Calculated properties

CoNi5 (Cmmm) by PBEsol => isotropic aggregate V_P 6.407 km/s, transverse wave speed c_T in a polycrystalline solid 3.500 km/s, θ_D^el 532.5 K
lautite (CuAsS) by PET-OMAD-S (machine-learned potential) => mean κ_lat (T = 300 K) 6.174 W/mK, average κ_L at 300 K (isotopically pure) 6.205 W/mK
SnSi7 (I-42m), -2% biaxial strain in the (001) plane by rev-vdW-DF2 => strain energy per atom 8.391 meV/atom, mean in-plane stress (negative in compression) -3.109 GPa
Cu2ZnBr4 (P-42m) by PBEsol (remark: doubtful) => mean electronic dielectric constant ε_∞ 4.936, orientationally averaged refractive index in the long-wavelength limit 2.222
LiAgB2O4 (I-4) by HSE06 => theoretical E_g^dir 5.302 eV
ScHfN (P3m1) by PET-OMAD-S (machine-learned potential) => formation energy per atom -1.41 eV atom⁻¹
Ag2Ga2SSe3 (R3m) by r²SCAN+D3(BJ) => mass density 5.773 g/cc, avg. NN distance r_NN 2.487 angstrom, cell length a 3.651 angstrom, length of lattice vector c 46.66 angstrom, ⟨d⟩ from the Ag site to its 4 NNs 2.618 angstrom
Ta2PdSi2 (Immm) by PBEsol => mean density of states in a window of roughly ±0.4 eV centred on E_F 0.311 states/eV per atom, Γ-point frequency of the computational cell's topmost phonon branch 506.5 1/cm
YNi4Cu (F-43m) by HSE06 => lowest zone-centre optic mode frequency (negative when imaginary) 114.3 1/cm
pyrite-type MgSe2 by SOGGA => volume 21.8 Å³/atom
Hg3Zn3S4Se2 (P3m1) by PBEsol (remark: doubtful: two programs disagree under PBEsol) => volume 23.3 Å³/atom
EuAg2GaGe (I4mm) by LDA+U => total magnetic moment per atom 1.41 μ_B/atom
Al8As3N5 (I-4m2) by PBEsol => mean density of states in a window of roughly ±0.4 eV centred on E_F 0.167 states/eV per atom, Γ-point frequency of the computational cell's topmost phonon branch 630.1 1/cm, enthalpy of mixing ΔH_mix from the F-43m end members AlAs and AlN 379.0 meV/atom
Ca2La4Pb2ON (I4/mmm) by PET-OMat-S (machine-learned potential) => elastic constant C44 43.94 GPa, VRH Poisson's ratio 0.253, isotropic aggregate V_P 3.902 km/s, transverse wave speed c_T in a polycrystalline solid 2.244 km/s, θ_D^el 251.0 K
MnRuAs4 (P2/m) by PBEsol => volume 16.0 Å³/atom
Al5PAs4 (R3m) by PBEsol => hole effective mass m_h* harmonically averaged over directions 0.261 m_0, G_H 40.75 GPa, isotropic Young's modulus in the Voigt–Reuss–Hill (VRH) scheme 103.5 GPa, elastic constant C11 137.3 GPa, elastic constant C12 48.08 GPa
CdSnZn2Te4 (I-4) by r2SCAN => cell length a 6.583 angstrom, length of lattice vector c 12.58 angstrom, mass density 5.316 g/cc, avg. NN distance r_NN 2.735 angstrom
Ba6InGaO10 (I-42m) by SCAN+rVV10 => mean density of states in a window of roughly ±0.4 eV centred on E_F 1.062 states/eV per atom
ullmannite-type IrSbSe (P213) by LDA => volume 19.3 Å³/atom
HgCd5S4Te2 (R3) by Stillinger-Weber (force field) => lowest zone-centre optic mode frequency (negative when imaginary) 68.84 1/cm
La2CoAg3Si4 (C222) by mBEEF (remark: not the ground state; doubtful: it includes the strain energy of another functional's geometry) => formation energy per atom -0.49 eV atom⁻¹
RbLi2AsBr6 (R-3) by GAM => electron effective mass m* 0.86 m_0
Ta2Nb2V2AsP5 (Cm) by LDA (remark: doubtful: it includes the strain energy of another functional's geometry) => enthalpy of mixing ΔH_mix from the Cm end members Ta2Nb4AsP5 and Ta2V4AsP5 13.95 meV/atom
InAl4P3As2 (R3m), at 1.5 GPa by optB86b-vdW => volume 22.2 Å³/atom
Mg3Au2Zn (Cmmm) by PET-OMat-S (machine-learned potential) => G_H 23.36 GPa, isotropic Young's modulus in the Voigt–Reuss–Hill (VRH) scheme 62.70 GPa, VRH Poisson's ratio 0.342, isotropic aggregate V_P 3.445 km/s, transverse wave speed c_T in a polycrystalline solid 1.688 km/s, θ_D^el 215.5 K
CaZrO3 (R3c) by PBEsol => θ_D^el 573.6 K
TiGeTe4 (P21212) by r²SCAN+SOC (remark: doubtful: it includes the strain energy of another functional's geometry) => enthalpy of mixing ΔH_mix from the Pbcn end members GeTe2 and TiTe2 20.63 meV/atom
Sn3CSi2 (Imm2) by r2SCAN => mean density of states in a window of roughly ±0.2 eV centred on E_F 0.246 states/eV per atom
Sr4PBiO (I4mm) by optPBE-vdW => formation energy per atom -1.66 eV atom⁻¹
ScSbSe3 (P21/m) by r2SCAN => formation energy per atom -1.10 eV atom⁻¹
Cd3ZnS2Te2 (P3m1), at 1.5 GPa by HSE06 => volume 27.9 Å³/atom
TiCdGa2 (P4/mmm) by HSE06 (remark: without LO-TO splitting) => highest optical phonon frequency at Γ 242 1/cm